First-principles data

- orthorhombic BaMgAg(001) slab (Pnma, no. 62), d_slab = 4.5 Å: HSE12s calculated VBM–CBM gap 0.0 eV
- rhombohedral CdZn2S2Se (R3m, no. 160): LDA calculated VBM–CBM gap 0.5 eV
- tetragonal Y2ScAg(110) slab (P4/mmm, no. 123), d_slab = 7.4 Å: PBEsol calculated VBM–CBM gap 0.0 eV
- trigonal IrCo (P-3m1, no. 164): HISS calculated VBM–CBM gap 0.0 eV
- monoclinic Ti4CN3(110) slab (P2/c, no. 13), d_slab = 7.6 Å: HSE06 calculated VBM–CBM gap 0.0 eV
- cubic SnPo(110) slab (F-43m, no. 216), d_slab = 12.7 Å: HSE06 calculated VBM–CBM gap 0.5 eV
- HfTi2Sb, (001) film, about 8 Å thick (on the ordered crystal's own axes), with Zr for the outermost Ti: r2SCAN calculated VBM–CBM gap 0.0 eV
- Ti2SiAsTe2 (P-4m2), sheet, 1 layer: r2SCAN-L calculated VBM–CBM gap 0.0 eV
- hexagonal Sc3CoIn3Ge2(10-10) slab (P-62m, no. 189), d_slab = 18.2 Å: r2SCAN calculated VBM–CBM gap 0.0 eV
- C40 NbGe2(0001) slab, d_slab = 6.8 Å: HSE06 calculated VBM–CBM gap 0.0 eV [measured: bulk NbGe2 (CrSi2 type, P6222): band gap 0 eV (metallic, no gap)]
- orthorhombic CrSeI (Pmmn, no. 59): HSE06 calculated VBM–CBM gap 0.9 eV
- trigonal TiNb2Ru3(10-10) slab (P-3m1, no. 164), d_slab = 3.8 Å: HISS calculated VBM–CBM gap 0.0 eV